Computed values

We ran transition-state theory on r2SCAN+rVV10 on the reaction Hf(NMe2)4 → HfC8H24N4(H)* (in which the surface's O-H bond parts, with what it took from the surface in brackets; Hf(NMe2)4 = tetrakis(dimethylamido)hafnium) at a full inhibitor layer of trimethoxy(propyl)silane (bound by Si(nPr)(OMe)3 + H* → SiC5H13O2* + CH4O; 2.5 per nm²) on amorphous HfO2 surface with an OH density of 6.7 nm⁻² (10 Pa gas pressure, 1.19 nm² cell) (remark: not checked against measurements; an unconfirmed saddle; one patch of a glass that a learned potential made; with estimated vibrations) and found that its Arrhenius activation energy of the reaction from the adsorbed state (250 °C) is 1.01 eV, its log10 of the prefactor of the reaction from the adsorbed state in s⁻¹ (250 °C) is 9.9, its log10 of the rate constant of the reaction from the adsorbed state in s⁻¹ (250 °C) is 0.2, its log10 of the reverse rate constant in s⁻¹ (250 °C) is 12.5 and its log10 of the forward rate per site in s⁻¹, ignoring the reverse reaction (250 °C) is -9.2.
When the reaction OH* + HexSH → C6H13S* + H2O (HexSH = hexanethiol) on methylated amorphous SiO2 (a model of SiOCH), with 2.8 Si-CH3 and 1.4 OH per nm² (1.45 nm² cell, gas at 10 Pa) is calculated with transition-state theory on optB88-vdW//r2SCAN+rVV10 (remark: r2SCAN+rVV10 missed its lab check on sticking probabilities; one patch of a glass that a learned potential made; the slab may have a lower form), the Arrhenius activation energy of the reaction from the adsorbed state (250 °C) is 1.74 eV, the log10 of the rate constant of the reaction from the adsorbed state in s⁻¹ (250 °C) is -4.9, the log10 of the reverse rate constant in s⁻¹ (250 °C) is 2.7 and the log10 of the reaction probability per collision (250 °C) is -12.9.
We ran transition-state theory on optB88-vdW//r2SCAN+rVV10 on the reaction N-H* + MoCl5 → N-MoCl4* + HCl at a full inhibitor layer of 2,2,6,6-tetramethyl-3,5-heptanedione (enol) (bound by Hthd + NH2* → C11H19O2* + NH3; 1.7 per nm²) on a-Si3N4 slab terminated by NH2 (4.3 nm⁻²) and NH (4.3 nm⁻²) (10 Pa gas pressure, 1.16 nm² cell) (remark: not checked against measurements; a higher saddle may lie on the way; from a constrained structure, not a true saddle; its edge-sharing tetrahedra may be unusually reactive; its electronic state is in doubt; one patch of a glass that a learned potential made; the slab has a lower form; with estimated vibrations) and found that its Arrhenius activation energy of the reaction from the adsorbed state (400 °C) is 1.86 eV and its log10 of the rate constant of the reaction from the adsorbed state in s⁻¹ (400 °C) is -3.4.
When the reaction Hf(MeCp)2Me(OMe) → C14H19HfO* + H* (by C-H scission; Hf(MeCp)2Me(OMe) = methoxo(methyl)bis(methylcyclopentadienyl)hafnium) at a full inhibitor layer of 3-hexyne (bound by hexyne → C6H9* + ½ H2; 3.4 per nm²), less one molecule per cell, on clean W(110) (10 Pa gas pressure, 1.48 nm² cell) is calculated with transition-state theory on rev-vdW-DF2//r2SCAN+rVV10 (remark: not checked against measurements; an unconfirmed saddle; with estimated vibrations), the Arrhenius activation energy of the reaction from the adsorbed state (250 °C) is 0.88 eV, the log10 of the rate constant of the reaction from the adsorbed state in s⁻¹ (250 °C) is 2.2, the log10 of the reverse rate constant in s⁻¹ (250 °C) is 3.7 and the log10 of the reaction probability per collision (250 °C) is -9.7.
When the reaction [C5H6O2]H* + Hf(NEtMe)4 → [C5H6O2]Hf(NEtMe)3* + HNEtMe (Hf(NEtMe)4 = tetrakis(ethylmethylamido)hafnium) at a full inhibitor layer of acetylacetone (enol) (bound by Hacac → C5H7O2* + ½ H2; 2.5 per nm²) on clean Ru(0001) (10 Pa gas pressure, 1.57 nm² cell) is calculated with transition-state theory on rev-vdW-DF2//r2SCAN+rVV10 (remark: not checked against measurements; the top may be a constrained point on the way into the layer; with estimated vibrations), the Arrhenius activation energy of the reaction from the adsorbed state (250 °C) is 0.49 eV, the log10 of the rate constant of the reaction from the adsorbed state in s⁻¹ (250 °C) is 5.0, the log10 of the reverse rate constant in s⁻¹ (250 °C) is 3.3 and the log10 of the reaction probability per collision (250 °C) is -6.9.
We ran transition-state theory on optB88-vdW//r2SCAN+rVV10 on the reaction C6H6N* + H2O → aniline + OH* at a full inhibitor layer of aniline (bound by aniline + OH* → C6H6N* + H2O; 4.5 per nm²) on amorphous Al2O3 with 7.2 OH per nm² (1.11 nm² cell, gas at 10 Pa) (remark: r2SCAN+rVV10 missed its lab check on layers' densities and losses; a higher saddle may lie on the way; one patch of a glass that a learned potential made; the slab has a lower form) and found that its Arrhenius activation energy of the reaction from the adsorbed state (250 °C) is 1.17 eV, its log10 of the rate constant of the reaction from the adsorbed state in s⁻¹ (250 °C) is 1.8, its log10 of the reverse rate constant in s⁻¹ (250 °C) is 3.8 and its log10 of the reaction probability per collision (250 °C) is -7.3.
We ran transition-state theory on rev-vdW-DF2//r2SCAN+rVV10 on the reaction O-H* + MoCl5 → O-MoCl4* + HCl at a full inhibitor layer of bis(dimethylamino)dimethylsilane (bound by SiMe2(NMe2)2 + H* → SiC4H12N* + C2H7N; 3.1 per nm²), less one molecule per cell, on amorphous Ta2O5 with 4.7 OH per nm² (1.27 nm² cell, gas at 10 Pa) (remark: not checked against measurements; an unconfirmed saddle; one patch of a glass that a learned potential made; other bonds change too; the adsorbed precursor is ionized, so this holds only at about one per cell; the slab has a lower form; with estimated vibrations) and found that its Arrhenius activation energy of the reaction from the adsorbed state (400 °C) is 0.33 eV and its log10 of the rate constant of the reaction from the adsorbed state in s⁻¹ (400 °C) is 8.9.
We ran transition-state theory on optB88-vdW//r2SCAN+rVV10 on the reaction Mo(CO)6 → Mo(CO)5* + CO* at a full inhibitor layer of aniline (bound by aniline → C6H6N* + ½ H2; 2.6 per nm²) on clean Mo(110) (10 Pa gas pressure, 1.54 nm² cell) (remark: not checked against measurements; with estimated vibrations) and found that its Arrhenius activation energy of the reaction from the adsorbed state (250 °C) is 1.37 eV, its log10 of the rate constant of the reaction from the adsorbed state in s⁻¹ (250 °C) is -4.2, its log10 of the reverse rate constant in s⁻¹ (250 °C) is -3.1 and its log10 of the reaction probability per collision (250 °C) is -16.0.
When the reaction Si(nPr)(OMe)3 → C6H15O3Si* + H* (by C-H scission; Si(nPr)(OMe)3 = trimethoxy(propyl)silane) on bare (001) face of TiSi2 in the C54 structure (Strukturbericht notation) (10 Pa gas pressure, 1.57 nm² cell) is calculated with transition-state theory on optB88-vdW//r2SCAN+rVV10 (remark: r2SCAN+rVV10 missed its lab check on sticking probabilities; a lower, reacted state exists; includes a rearrangement of the surface; the slab has a lower form; with estimated vibrations), the Arrhenius activation energy of the reaction from the adsorbed state (250 °C) is 1.16 eV and the log10 of the rate constant of the reaction from the adsorbed state in s⁻¹ (250 °C) is 0.8.
When the reaction [C6H6N]* + MoCl5 → Cl* + [C6H6N]MoCl4 at a full inhibitor layer of aniline (bound by aniline → C6H6N* + ½ H2; 4.3 per nm²) on bare NiAl(110) slab (10 Pa gas pressure, 0.92 nm² cell) is calculated with transition-state theory on optB88-vdW//r2SCAN+rVV10 (remark: not checked against measurements; a lower path may exist; from a constrained structure, not a true saddle; the adsorbed precursor is ionized, so this holds only at about one per cell; the top may be a constrained point on the way into the layer; with estimated vibrations), the Arrhenius activation energy of the reaction from the adsorbed state (400 °C) is 2.04 eV and the log10 of the rate constant of the reaction from the adsorbed state in s⁻¹ (400 °C) is -2.6.
We ran transition-state theory on rev-vdW-DF2//r2SCAN+rVV10 on the reaction C5H4N* + H2 → pyridine + H* at a full inhibitor layer of pyridine (bound by pyridine → C5H4N* + ½ H2; 4.5 per nm²) on bare TiN(100) slab (10 Pa gas pressure, 1.78 nm² cell) (remark: r2SCAN+rVV10 missed its lab check on layers' densities and losses) and found that its Arrhenius activation energy of the reaction from the adsorbed state (250 °C) is 0.54 eV, its log10 of the rate constant of the reaction from the adsorbed state in s⁻¹ (250 °C) is 7.1, its log10 of the reverse rate constant in s⁻¹ (250 °C) is 5.4, its Arrhenius activation energy of desorption of the gaseous product (250 °C) is 0.98 eV, its log10 of the rate constant of desorption of the gaseous product in s⁻¹ (250 °C) is 8.1 and its log10 of the reaction probability per collision (250 °C) is -7.5.
When the reaction Ru(tmm)(CO)3 → Ru(tmm)(CO)2* + CO* (Ru(tmm)(CO)3 = tricarbonyl(trimethylenemethane)ruthenium) at a full inhibitor layer of acetylacetone (enol) (bound by Hacac → C5H7O2* + ½ H2; 2.7 per nm²), less one molecule per cell, on clean Cu(111) (10 Pa gas pressure, 1.48 nm² cell) is calculated with transition-state theory on r2SCAN+rVV10 (remark: not checked against measurements; an unconfirmed saddle; the inhibitors move aside, over an unknown barrier; with estimated vibrations), the Arrhenius activation energy of the reaction from the adsorbed state (250 °C) is 0.52 eV, the log10 of the prefactor of the reaction from the adsorbed state in s⁻¹ (250 °C) is 13.1, the log10 of the rate constant of the reaction from the adsorbed state in s⁻¹ (250 °C) is 8.1, the log10 of the reverse rate constant in s⁻¹ (250 °C) is 4.6 and the log10 of the forward rate per site in s⁻¹, ignoring the reverse reaction (250 °C) is 4.2.
We ran transition-state theory on optB88-vdW//r2SCAN+rVV10 on the reaction Ru(chd)(CO)3 → Ru(chd)(CO)2* + CO (Ru(chd)(CO)3 = tricarbonyl(1,3-cyclohexadiene)ruthenium) on Cu2O(100) with 5.6 bridging OH per nm² (a model of copper's native oxide) (1.43 nm² cell, gas at 10 Pa) (remark: r2SCAN+rVV10 missed its lab check on sticking probabilities) and found that its Arrhenius activation energy of the reaction from the adsorbed state (250 °C) is 1.15 eV, its log10 of the rate constant of the reaction from the adsorbed state in s⁻¹ (250 °C) is 1.0, its log10 of the reverse rate constant in s⁻¹ (250 °C) is 10.0 and its log10 of the reaction probability per collision (250 °C) is -10.0.
We ran transition-state theory on ωB97M-V//r2SCAN+rVV10 on the reaction O-H* + HfCl4 → O-HfCl3* + HCl on amorphous TiO2 surface with an OH density of 4.1 nm⁻² (10 Pa gas pressure, 1.46 nm² cell) (remark: r2SCAN+rVV10 missed its lab check on sticking probabilities; one patch of a glass that a learned potential made; with estimated vibrations) and found that its Arrhenius activation energy of the reaction from the adsorbed state (250 °C) is 0.65 eV, its log10 of the rate constant of the reaction from the adsorbed state in s⁻¹ (250 °C) is 6.7, its log10 of the reverse rate constant in s⁻¹ (250 °C) is 10.0 and its log10 of the reaction probability per collision (250 °C) is 0.0.
We ran transition-state theory on r2SCAN+rVV10 on the reaction C4H9S* + H2 → BuSH + H* at a full inhibitor layer of butanethiol (bound by BuSH + OH* → C4H9S* + H2O; 3.0 per nm²) on hydroxylated monoclinic ZrO2(-111) with 4.5 bridging OH nm⁻² (10 Pa gas pressure, 1.33 nm² cell) (remark: this method missed its lab check on layers' densities and losses; a higher saddle may lie on the way; the reference surface relaxed to a lower form; the surface rearranged as it relaxed) and found that its Arrhenius activation energy of the reaction from the adsorbed state (250 °C) is 0.83 eV, its log10 of the prefactor of the reaction from the adsorbed state in s⁻¹ (250 °C) is 12.3, its log10 of the rate constant of the reaction from the adsorbed state in s⁻¹ (250 °C) is 4.3, its log10 of the reverse rate constant in s⁻¹ (250 °C) is 12.5 and its log10 of the reaction probability per collision (250 °C) is -15.2.